r2SCAN ΔSCF on r2SCAN+rVV10 geometries run on clean Ru(0001), surface Ru atom (bonded to 9 Ru, and to O of the adsorbate; 0.1 Å above the adsorbate-free surface's top heavy atom; one of 4 alike) beside the adsorbed product of the step MoO2Cl2 → MoOCl2* + O*, coverage 0.99 × 10¹⁴ cm⁻² (remark: its lab check passed, but had no case like this; the product may have lower forms) finished: Fermi-referenced Ru 3d5/2 XPS binding energy calibrated to a single measured peak = 279.91 eV, Ru 3d5/2 CLS relative to the substrate component = -0.09 eV, initial-state contribution to the substrate-referenced ruthenium 3d5/2 binding-energy shift = 0.03 eV, Ru 3d5/2 final-state shift vs. the substrate line = -0.12 eV
RPBE ΔSCF on r2SCAN+rVV10 geometries run on bare RuAl(110), surface Ru atom (bonded to H, 6 Al and 4 Ru, and to C of the adsorbate; 0.1 Å above the adsorbate-free surface's top heavy atom) beside reacted SiMe3(OMe) (split into C3H9OSi (on Al and Ru) and CH3 (on Al and Ru)), coverage 1.00 per nm² (remark: its lab check passed, but had no case like this; its calibration, in a metal, may not carry over; other products may be lower) finished: Fermi-referenced Ru 3d5/2 XPS binding energy calibrated to a single measured peak = 278.79 eV
r2SCAN ΔSCF on r2SCAN+rVV10 geometries run on gaseous (2,4-dimethylpentadienyl)(ethylcyclopentadienyl)ruthenium (Ru(EtCp)(dmpd)), Ru atom (bonded to 10 C), molecule in vacuo (remark: its lab check passed, but lacked some of these elements; its calibration, in a metal, may not carry over; less sure for a transition metal in a compound) finished: Ru 3d5/2 ionization potential (IP, relative to vacuum, aligned to one experimental line) = 285.61 eV